Calculated properties

Calculations on orthorhombic germanium(IV) sulfide with r²SCAN+rVV10 yield a mass per unit volume of 2.99 g/cc, an energy above the lowest-energy combination of other phases of 6 meV atom⁻¹ and an atomisation energy per atom of 3.80 eV/atom. In experiments on GeS2 (Fdd2), the density is 2.94 g/cm³ (orthorhombic, single crystal). In experiments on GeS2 (phase not stated), the cohesive energy is 3.63 eV per atom (heats of formation).
With HSEsol, we obtain for NaBa15Sn8Te24 (space group P1) a mass per unit volume of 5.43 g/cc and an energy above the lowest-energy combination of other phases of 67 meV atom⁻¹.
Calculations on Mo40B24P (space group P422) (no spin) with DFT (r2SCAN) yield a mass per unit volume of 8.97 g/cc, an atomisation energy per atom of 6.15 eV/atom and a N(EF) of 0.534 per eV per atom.
Calculations on Ag4Bi2O5 (space group Pnna) with DFT (r2SCAN) yield a mass per unit volume of 8.48 g/cc, an energy above the lowest-energy combination of other phases of 6 meV atom⁻¹ and an atomisation energy per atom of 3.42 eV/atom.
Calculations on Ta2NbC2 (space group R-3m) with DFT (r2SCAN) yield a mass per unit volume of 12.43 g/cc, an energy above the lowest-energy combination of other phases of 11 meV atom⁻¹, an atomisation energy per atom of 8.17 eV/atom and a N(EF) of 0.27 per eV per atom.
Calculations on orthorhombic Cu2GeSe3 (space group Imm2) with DFT (r2SCAN) yield a mass per unit volume of 5.60 g/cc, an energy above the lowest-energy combination of other phases of 12 meV atom⁻¹, an atomisation energy per atom of 3.50 eV/atom and a N(EF) of 0.12 per eV per atom. As measured, it has a density of 5.57 g/cm³.
With r²SCAN+rVV10, we obtain for Pd3Se4 (space group Fd-3m) a mass per unit volume of 7.29 g/cc, an energy above the lowest-energy combination of other phases of 35 meV atom⁻¹, an atomisation energy per atom of 3.77 eV/atom and a N(EF) of 0.45 per eV per atom.
Calculations on Hf3CoAl2C (space group Fd-3m) with DFT (r2SCAN) yield a mass per unit volume of 10.32 g/cc, an energy above the lowest-energy combination of other phases of -12 meV atom⁻¹, an atomisation energy per atom of 6.21 eV/atom and a N(EF) of 0.69 per eV per atom.
Calculations on Lu4BiP3 (space group I4/mmm) with r²SCAN+rVV10 yield a mass per unit volume of 9.05 g/cc, an energy above the lowest-energy combination of other phases of 117 meV atom⁻¹, an atomisation energy per atom of 5.42 eV/atom and a N(EF) of 0.09 per eV per atom.
Calculations on K4ZrTe4 (space group P4_2/nmc) with r²SCAN+rVV10 yield a mass per unit volume of 3.38 g/cc, an energy above the lowest-energy combination of other phases of -6 meV atom⁻¹ and an atomisation energy per atom of 3.41 eV/atom.
With DFT (r2SCAN), we obtain for MnAs2O6 (space group P-31m) a mass per unit volume of 5.32 g/cc, an energy above the lowest-energy combination of other phases of -15 meV atom⁻¹ and an atomisation energy per atom of 4.42 eV/atom.
With DFT (r2SCAN), we obtain for HfTi2C (space group Cmmm) a mass per unit volume of 7.61 g/cc, an energy above the lowest-energy combination of other phases of 77 meV atom⁻¹, an atomisation energy per atom of 6.34 eV/atom and a N(EF) of 0.72 per eV per atom.
With DFT (r2SCAN), we obtain for half-Heusler titanium cobalt antimonide (space group F-43m) a mass per unit volume of 7.57 g/cc, an energy above the lowest-energy combination of other phases of -277 meV atom⁻¹ and an atomisation energy per atom of 4.62 eV/atom.
With DFT (r2SCAN), we obtain for CaPd3Ga2 (space group P6/mmm) a mass per unit volume of 7.76 g/cc, an energy above the lowest-energy combination of other phases of 11 meV atom⁻¹, an atomisation energy per atom of 4.15 eV/atom and a N(EF) of 0.21 per eV per atom.
With r²SCAN+rVV10, we obtain for Ni(SCN)2 (space group C2/m) a mass per unit volume of 2.66 g/cc, an energy above the lowest-energy combination of other phases of 313 meV atom⁻¹ and an atomisation energy per atom of 5.05 eV/atom.
Calculations on GeSiSe3 (space group P2_1/c) with r²SCAN+D4 yield a mass per unit volume of 4.12 g/cc and an energy above the lowest-energy combination of other phases of 34 meV atom⁻¹.
Calculations on LiBa3Ru2O9 (space group Cmcm) with DFT (r2SCAN) yield a mass per unit volume of 6.19 g/cc, an energy above the lowest-energy combination of other phases of -53 meV atom⁻¹ and an atomisation energy per atom of 5.21 eV/atom.
With r²SCAN+rVV10, we obtain for AgZnInTe3 (space group I-42d) a mass per unit volume of 5.88 g/cc, an energy above the lowest-energy combination of other phases of 10 meV atom⁻¹ and an atomisation energy per atom of 2.89 eV/atom.
With DFT (r2SCAN), we obtain for Nb3W (space group Fm-3m) a mass per unit volume of 11.07 g/cc, an energy above the lowest-energy combination of other phases of 9 meV atom⁻¹, an atomisation energy per atom of 6.84 eV/atom and a N(EF) of 1.06 per eV per atom.
With DFT (r2SCAN), we obtain for KPd5As3 (space group Cmcm) a mass per unit volume of 7.84 g/cc, an energy above the lowest-energy combination of other phases of -19 meV atom⁻¹, an atomisation energy per atom of 3.81 eV/atom and a N(EF) of 0.44 per eV per atom.
Calculations on Hf6FePb2 (space group P-62m) with DFT (r2SCAN) yield a mass per unit volume of 13.37 g/cc, an energy above the lowest-energy combination of other phases of -25 meV atom⁻¹, an atomisation energy per atom of 5.54 eV/atom and a N(EF) of 0.69 per eV per atom.
With r²SCAN+rVV10, we obtain for Li2CdSnTe4 (space group I-4) a mass per unit volume of 4.80 g/cc, an energy above the lowest-energy combination of other phases of 2 meV atom⁻¹ and an atomisation energy per atom of 2.90 eV/atom.
Calculations on Cu2SnTe3 (space group Imm2) with DFT (r2SCAN) yield a mass per unit volume of 6.06 g/cc, an energy above the lowest-energy combination of other phases of 14 meV atom⁻¹, an atomisation energy per atom of 3.15 eV/atom and a N(EF) of 0.07 per eV per atom. In the lab, Cu2SnTe3 (cubic, F-43m) shows a density of 6.29 g/cm³ (calculated from X-ray cell).
Calculations on tetradymite-type Bi2Te2Se with rev-vdW-DF2 yield a mass per unit volume of 7.59 g/cc and an energy above the lowest-energy combination of other phases of -10 meV atom⁻¹. In experiments on Bi2Te2Se (R-3m), the density is 8.08 g/cm³ (kawazulite, calculated from X-ray cell).
Calculations on Ruddlesden–Popper Sr3Ti2O7 with DFT (r2SCAN) yield a mass per unit volume of 5.05 g/cc, an energy above the lowest-energy combination of other phases of -2 meV atom⁻¹ and an atomisation energy per atom of 6.28 eV/atom.
With r²SCAN+rVV10, we obtain for rock-salt germanium monotelluride a mass per unit volume of 6.28 g/cc and an atomisation energy per atom of 3.29 eV/atom. Measurements on GeTe (Fm-3m) find a density of 6.14 g/cm³ (halite). Measurements on GeTe (R3m) find a cohesive energy of 589 kJ/mol, or 3.05 eV per atom (heats of formation).
Calculations on thortveitite-type magnesium pyroarsenate with r²SCAN+U yield a mass per unit volume of 3.97 g/cc and an energy above the lowest-energy combination of other phases of -3 meV atom⁻¹. Measurements on Mg2As2O7 (C2/m) find a density of 3.982 g/cm³ (thortveitite type, directly measured density).
Calculations on SrMg6Zn2 (space group P4/mmm) with r²SCAN+rVV10 yield a mass per unit volume of 2.90 g/cc, an energy above the lowest-energy combination of other phases of 3 meV atom⁻¹, an atomisation energy per atom of 1.90 eV/atom and a N(EF) of 0.45 per eV per atom.
Calculations on MnRhBi3 (space group Cmmm) with r²SCAN+rVV10 yield a mass per unit volume of 10.41 g/cc, an energy above the lowest-energy combination of other phases of 22 meV atom⁻¹, an atomisation energy per atom of 3.55 eV/atom and a N(EF) of 0.38 per eV per atom.
Calculations on Fe3Rh (space group P4/mmm) with DFT (r2SCAN) yield a mass per unit volume of 8.93 g/cc, an energy above the lowest-energy combination of other phases of -13 meV atom⁻¹, an atomisation energy per atom of 5.02 eV/atom and a N(EF) of 0.32 per eV per atom.
With r²SCAN+rVV10, we obtain for GeMo31S64 (space group P-6m2) a mass per unit volume of 4.86 g/cc, an energy above the lowest-energy combination of other phases of 37 meV atom⁻¹ and an atomisation energy per atom of 4.97 eV/atom.
With r²SCAN+rVV10, we obtain for KInTe2 (space group I-42d) a mass per unit volume of 4.35 g/cc, an energy above the lowest-energy combination of other phases of 75 meV atom⁻¹ and an atomisation energy per atom of 2.94 eV/atom.